Computed values

compound  case  method  remark  result
freestanding (010)-oriented ZrO2 thin film 3 cation layers thick, cut from the ferroelectric orthorhombic Pca2_1 phase  polar axis c, bare  HSE06 on r2SCAN+rVV10 geometries  this method missed its lab check; it may have no barrier to the lower form; only metastable; the k-mesh can miss a band edge  depth of the bulk valence band maximum below the higher of the two surface vacuum levels 8.58 eV; bulk-referenced ionization potential on the side with the lower vacuum level 8.23 eV
freestanding (010)-oriented HfO2 thin film 3 cation layers thick, cut from the ferroelectric orthorhombic Pca2_1 phase  polar axis c, bare  one-shot HSE06 on r2SCAN+rVV10 orbitals and geometries  this method missed its lab check; it may have no barrier to the lower form; only metastable; the k-mesh can miss a band edge  depth of the bulk valence band maximum below the higher of the two surface vacuum levels 8.89 eV; bulk-referenced ionization potential on the side with the lower vacuum level 8.66 eV
unsupported 6-cation-layer Hf0.5Zr0.5O2 (100) slab cleaved from the monoclinic P21/c phase  Hf and Zr in alternate planes, with 1 × (O replaced by NH) on each face per 27 Å² cell  one-shot HSE06 on r2SCAN+rVV10 orbitals and geometries  this method missed its lab check; sensitive to the arrangement of H; the k-mesh can miss a band edge  ionization energy from the bulk VBM averaged over both surfaces 7.08 eV